Computed values

* BaScCuTe₃ (Cmcm), Ba-site Na, 1 out of 6: DFT-PBEsol substitutional energy 2.17 eV
* AgCuAl₂Te₄ (I4̄2m), (1 0 0) surface plane, 12.1 Å slab: DFT-HSE06 ionization potential 5.64 eV
* Hf₂Ge (I4/mcm), (1 0 1) surface plane, 6.1 Å slab: SevenNet-0 (machine-learned potential) surface energy 1.79 J/m^2
* ordered Sn₀.₅Ge₃.₅C (I4̄m2), (1 0 0) surface plane, 5.6 Å slab: HISS (remark: doubtful: the cells may differ in a second way, such as a distortion that only some of them made, so their differences needn't come from the stated change) workfunction 5.04 eV